Simulation summary

- trigonal Ag3ClBr2 (P-3m1): SevenNet-0 (machine-learned potential) (remark: without LO-TO splitting) top optical phonon 147 cm⁻¹